DFT results

Formula; Symmetry; Case; Theory; Remark; Result
[Ta(C2H4O2)(OH)3(H2O)] species in an aqueous medium; -; "distorted octahedral, singlet, ligand bound by 2 alcohol O; ligand, in any protonation state: ethylene glycol"; ωB97M-V/SMD//B3LYP-D4 with no outer waters; -; "q_IAO(Ta) 1.96 e; intrinsic atomic orbital charge on the ethylene glycol ligand -0.90 e; average OH ligand charge (IAO) -0.41 e; IAO fragment charge of coordinated H2O 0.17 e; net atomic charge of the most positive H from IAO population analysis 0.437 e"
In2O3 in the amorphous phase; -; "O atom (bonded to 3 In; 3.21 Å from the defect) at an O vacancy (charge +2; the missing O was bonded to 4 In; nearest metals In at 2.3 Å, In at 2.5 Å, In at 2.5 Å, In at 2.6 Å and In at 3.1 Å)"; DFT (r2SCAN); "such values missed their lab check; a learned potential made the glass"; "¹⁷O quadrupolar coupling constant C_Q 4.46 MHz; quadrupole asymmetry parameter η 0.26"
amorphous In-Ga-Zn oxide (In:Ga:Zn = 4:2:3); -; "O atom (bonded to 2 In and 2 Ga; 3.69 Å from the defect) at interstitial H (charge +1; as a hydroxyl; nearest metals Zn at 2.3 Å, Zn at 2.6 Å, Zn at 2.7 Å, In at 2.8 Å and In at 2.8 Å)"; HSE06 on r2SCAN geometries; "such values missed their lab check; a learned potential made the glass"; ¹⁷O quadrupolar coupling constant C_Q 2.55 MHz
freestanding (111)-oriented Hf0.5Zr0.5O2 thin film 2 cation layers thick, cut from the ferroelectric orthorhombic Pca2_1 phase; -; polar c axis, layer-by-layer Hf/Zr ordering, OH⁻ and H⁺ adsorbed on the positive and negative faces respectively, each at 1 per 45 Å²; PBEsol on r2SCAN+rVV10 geometries; not checked against measurements; "surface energy γ (mean of both faces, relative to the crystal and free H2O at 0 K) 0.96 J/m^2; relative energy ΔE taking the bulk m-phase (P21/c) and isolated H2O at 0 K as zero 737.1 meV per cation; energy of the uncleaved crystal above the bulk monoclinic phase (space group P21/c) 55.2 meV per cation; adsorption energy ΔE_ads of H2O on the bare slab, normalized per pair of surface charges added (negative if stabilizing) -1.551 eV"
decomposition of adsorbed HCl to Cl and H adatoms on Si-terminated tetragonal-phase MoSi2(112) already carrying 9.7 N adatoms per square nanometer; -; A = 1.24 nm²; RPBE//rev-vdW-DF2; "not checked against measurements; the surface itself rearranges; an adsorbed state may be short-lived; only a state on top of the layer, and a chemisorbed one may have been missed; the layer rearranges into a lower form than its reference; the layer has a lower arrangement that the search missed; may include a further rebuilding of the surface"; reaction energy at infinite separation of the adsorbed species -1.91 eV
substrate-free HfO2 film 6 cation layers thick, cut parallel to the (-111) plane of the monoclinic P21/c crystal; -; bare slab, 1 Ca_Hf + 1 V_O per 44 Å² cell, Ca in the 2nd cation layer; r2SCAN+rVV10; not checked against measurements; "average effective coordination number of Ca 6.6; avg. bond length (Ca) 2.283 Å; average atoms-in-molecules (AIM) charge on calcium 1.57 e; minimum distance r_min from Ca to the O vacancy site 1.96 Å; average change in bond vectors far from the dopants 0.05 Å"
interstitial O2 molecule in a-InGaZnO of composition In:Ga:Zn = 2:3:1; -; site beside a cavity, triplet O2 when q = 0, no metal–O bond at either end, n-type limit with EF at the CBM, vs. O2 gas; hybrid DFT (HSE06); "a learned potential made the glass; not checked against measurements, and a related check on crystals missed; without dispersion; one site in one model"; "charged-state formation energy (q = 0) 1.19 eV; charged-state formation energy (q = -2) -0.12 eV"
the reaction W(N(CH3)2)* + H* → W* + HN(CH3)2* on Si-terminated tetragonal WSi2(112); -; -; rev-vdW-DF2; "this method missed its lab check; only an estimate, as no saddle converged"; ETS − EIS, with the reactants adsorbed separately as the initial state 1.87 eV
missing O atom near the interface of amorphous ZrO2 with amorphous Al2O3; -; 1.8 Å from interface 1 in a-ZrO2, coordinated by 4 Zr; DFT (r2SCAN); "one site in one model; the glass itself may hold the carrier; a lower structure may be missing; the same calculation in HSE06 missed its lab check"; +2/+1 trap level above the valence band edge of amorphous ZrO2 3.66 eV
bare (111)-oriented copper surface; -; "surface Cu atom (bonded to 9 Cu, and to F of the adsorbate; level with the adsorbate-free surface's top heavy atom; one of 4 alike) beside reacted F2 (split into 2 × F (on Cu)), at a coverage of 1.14/nm²"; RPBE ΔSCF on r2SCAN+rVV10 geometries; "its lab check passed, but had no case like this; other products may be lower"; "Cu 2p3/2 core-electron binding energy (CEBE) from EF on a scale anchored to one measured line 932.35 eV; copper 2p3/2 core-electron binding energy shift (ΔCEBE) from the same level in the substrate -0.46 eV"
4H-silicon carbide; P63mc; point defect C_i, 4H polytype, charge -1, spin 1/2, about Cs symmetry, nucleus: C with 4 Si at 1.85 to 1.89 Å, 2.8 Å from the atom with the most spin, mean of 2 alike; DD-PBE0 on HSE06 geometries; -; "isotropic HFCC for ¹³C 15.2 MHz; dipolar ¹³C hyperfine coupling constant T (A∥ = a_iso + 2T) 1.96 MHz; Voronoi spin population of the atom 0.019 electrons"
isolated neutral Ar–Ti diatomic system; -; pair energy minus the sum of the isolated-atom energies, lowest state found; scalar-relativistic ωB97M-V; not checked against measurements; "interaction energy at a separation of 1.1 Å 58.41 eV; interaction energy at a separation of 1.2 Å 40.26 eV; interaction energy at a separation of 1.3 Å 28.03 eV; interaction energy at a separation of 1.4 Å 19.53 eV; interaction energy at a separation of 1.5 Å 13.55 eV; interaction energy at a separation of 1.6 Å 9.338 eV"
LuPd2Si2; I4/mmm; -; RPBE; not checked against measurements; "SF, summed over both spins 27.0 Å⁻²; vF (Fermi-surface average) 6.63 ×10⁵ m/s; electronic density of states at the Fermi energy, N(EF) 0.451 states/(eV atom)"
InGaZnO4 in the amorphous phase; -; "O atom (bonded to 1 In, 1 Ga and 1 Zn; 3.09 Å from the defect) at interstitial H (charge +1; as a hydroxyl; nearest metals Zn at 2.3 Å, In at 2.5 Å, In at 2.6 Å, Ga at 2.8 Å and Zn at 3.0 Å)"; DFT (r2SCAN); "not checked against measurements; a learned potential made the glass; without the cell's charged background, about 0.2 eV higher per unit of positive charge; with the core hole its sign may differ"; "initial-state chemical shift of the O 1s binding energy from its mean in the defect-free film -0.07 eV; initial-state contribution to the O 1s binding energy shift, referenced to the same atom with no defect present 0.26 eV"
amorphous Si3N4 with surface densities of 4.3 NH2 and 4.3 NH per nm²; -; reaction N-H* + Mo(NtBu)2(NMe2)2 → N-Mo(NtBu)(NHtBu)(NMe2)2* (Mo(NtBu)2(NMe2)2 = bis(tert-butylimido)bis(dimethylamido)molybdenum), surface cell area 2.33 nm², p = 10 Pa; transition-state theory on optB88-vdW//r2SCAN+rVV10; "r2SCAN+rVV10 missed its lab check on sticking probabilities; a lower path may exist; its edge-sharing tetrahedra may be unusually reactive; one patch of a glass that a learned potential made; the product can fall back, so it assumes a further step that takes 1 s; the slab has a lower form; with estimated vibrations"; "log10 of the net turnover frequency in s⁻¹ at 150 °C, neglecting competing reactions -8.0; log10 of the net turnover frequency in s⁻¹ at 250 °C, neglecting competing reactions -9.8; log10 of the net turnover frequency in s⁻¹ at 350 °C, neglecting competing reactions -11.2; log10 of the net turnover frequency in s⁻¹ at 450 °C, neglecting competing reactions -12.1"
an isolated pair of neutral Se and Br atoms; -; lowest electronic state found, the interaction energy over the bare nuclei's repulsion; scalar-relativistic r2SCAN; not checked against measurements; "φ(r = 0.7 Å) 0.0244; φ(r = 0.8 Å) 0.0165; φ(r = 0.9 Å) 0.0116; φ(r = 1 Å) 0.00839; φ(r = 1.1 Å) 0.00608; φ(r = 1.2 Å) 0.00435"
gaseous RhCp(py)⁻; -; doublet, rearranged, anion of: (cyclopentadienyl)(pyridine)rhodium; ωB97X-D3(BJ); -; "Rh Hirshfeld charge 0.23 e; net Hirshfeld spin population at the Rh site 0.78"
*CH3C(C)C(CH2)(CH3)O + *O → *CH3C(C)C(CH)(CH3)O + *OH on Ru(0001); -; -; harmonic transition-state theory on r2SCAN+rVV10//rev-vdW-DF2; the same calculation in rev-vdW-DF2 missed its lab check on barriers; "log10 of the forward rate constant in s⁻¹ at 200 °C, per site at unit coverages -4.2; log10 of the forward rate constant in s⁻¹ at 300 °C, per site at unit coverages -1.2; log10 of the forward rate constant in s⁻¹ at 400 °C, per site at unit coverages 1.0; base-10 logarithm of the per-site reverse rate constant in s⁻¹ at 300 °C and unit coverages 4.2"
gaseous InCpMe2; -; -; PBE0-D3(BJ); -; "shortest In-C bond length (center to ligand) 2.137 Å; longest center-to-ligand In-C distance 3.315 Å; intrinsic atomic orbital charge on the central In 1.00 e; central-atom In charge from Bader charge analysis 1.25 e"
GaAs (space group F-43m) doped with 3.4×10²⁰ cm⁻³ Cd occupying 1.56% of the Ga sublattice; -; periodic neutral impurities, r2SCAN lattice of the undoped host; DFT (r2SCAN); -; "mean lattice strain Δa/a on cell relaxation 0.104 %; relative change in lattice parameter per unit dopant concentration 3.04 Å^3"
the gas-phase dissociation Ti(tBu)Cl3⁺ → Ti(tBu)Cl2⁺ + Cl; -; -; ωB97M-V//ωB97X-D3(BJ); "not checked against measurements; the ion is at best metastable"; fragmentation energy at 0 K 2.81 eV
isolated neutral Cl–Co diatomic system; -; pair energy minus the sum of the isolated-atom energies, lowest state found; scalar-relativistic MP2; not checked against measurements; interaction energy at a separation of 1.8 Å -3.040 eV
the gas-phase reaction Hf(N(CH3)2)3Cp → HfH(N(CH3)2)2Cp + CH3NCH2; -; -; transition-state theory on ωB97M(2)//PBE0-D3(BJ) with Lindemann falloff; the same calculation in ωB97M-V missed its lab check on main-group rates; base-10 logarithm of the reaction rate constant in s⁻¹ at 300 °C in N2 at 100 Pa -5.0
bare (110)-oriented molybdenum surface; -; "surface Mo atom (bonded to 10 Mo, and to Si of the adsorbate; level with the adsorbate-free surface's top heavy atom; one of 2 alike) beside reacted SiH2 (split into SiH (on Mo) and H (on Mo)), at a coverage of 0.89/nm²"; r2SCAN+rVV10; other products may be lower; "Mo-Mo bond length (min) 2.64 Å; longest Mo-Mo bond distance 3.30 Å; distance from surface Mo to the bonded Si atom of the adsorbate 2.43 Å"
isolated neutral Na–W diatomic system; -; energies in the center-of-mass system, classical scattering by the repulsive branch of the lowest state identified; scalar-relativistic PBE0; not checked against measurements; "σm at 100 eV 3.64 Å²; σm at 300 eV 2.11 Å²; σm at 1000 eV 1.09 Å²; σm at 3000 eV 0.547 Å²"
bare (110)-oriented tungsten surface; -; "C atom (bonded to 3 H and Si; one of 3 alike) of intact adsorbed SiMe3(NMe2), at a coverage of 0.88/nm²"; r2SCAN on r2SCAN+rVV10 geometries; "the hole is probably overscreened in this small cell; a charge-transfer final state, so the main line may lie higher"; "Bader charge of C with the core hole (hole charge included) -1.42 e; number of electrons gained by the adsorbate on core-hole formation from Bader analysis, which overestimates the charge transfer 0.55"
the gas-phase reaction Y(NCO)3 → Y(NCO)2 + NCO; -; -; a collision-limit estimate on PBE0-D3(BJ); not checked against measurements; "log10 of an upper bound on the high-pressure rate constant in s⁻¹ at 200 °C -36.9; log10 of an upper bound on the high-pressure rate constant in s⁻¹ at 300 °C -27.1; log10 of an upper bound on the high-pressure rate constant in s⁻¹ at 400 °C -20.3"
amorphous In-Ga-Zn oxide (In:Ga:Zn = 1:1:4); -; "O atom (bonded to 1 In, 1 Ga and 2 Zn; 3.47 Å from the defect) at an O vacancy holding one H (charge -1; as H on metal; the missing O was bonded to 4 Zn; nearest metals Zn at 1.5 Å, Zn at 1.7 Å, In at 2.1 Å, Zn at 2.7 Å and Zn at 3.3 Å)"; DFT (r2SCAN); "not checked against measurements; a learned potential made the glass; it may ionize in a larger cell; metals trap two of the electrons, and in HSE06 such forms are almost never as stable as charge +1; without the cell's charged background, about 0.2 eV higher per unit of positive charge; with the core hole its sign may differ"; "initial-state chemical shift of the O 1s binding energy from its mean in the defect-free film 0.05 eV; initial-state contribution to the O 1s binding energy shift, referenced to the same atom with no defect present -0.06 eV"
isolated neutral In–Ba diatomic system; -; pair energy minus the sum of the isolated-atom energies, lowest state found; scalar-relativistic MP2; not checked against measurements; "interaction energy at a separation of 1.6 Å 32.13 eV; interaction energy at a separation of 1.8 Å 16.34 eV; interaction energy at a separation of 2 Å 8.332 eV; interaction energy at a separation of 2.2 Å 4.216 eV; interaction energy at a separation of 2.4 Å 1.903 eV; interaction energy at a separation of 2.6 Å 0.605 eV"
single O-for-Co substitution 4.1 Å under the mixed Al–Co termination of CoAl(110); -; O displaced from the lattice site after relaxation; rev-vdW-DF2; this method missed its lab check on pure metals; substitutional formation energy (O from H2O(g) − H2(g), Co to ferromagnetic solid Co) 1.60 eV
fragmentation of adsorbed Ni(PF3)4 into Ni(PF3)3 and PF3 adspecies on Si-terminated NiSi2(111); -; -; RPBE//rev-vdW-DF2; only an estimate, as no saddle converged; transition-state energy referenced to the vapour-phase reactant 1.94 eV
isolated neutral Kr–Ir diatomic system; -; pair energy minus the sum of the isolated-atom energies, lowest state found; scalar-relativistic PBE0; not checked against measurements; "interaction energy at a separation of 0.35 Å 9432.5 eV; interaction energy at a separation of 0.4 Å 6487.7 eV; interaction energy at a separation of 0.45 Å 4574.6 eV; interaction energy at a separation of 0.5 Å 3254.2 eV; interaction energy at a separation of 0.6 Å 1714.4 eV; interaction energy at a separation of 0.7 Å 978.9 eV"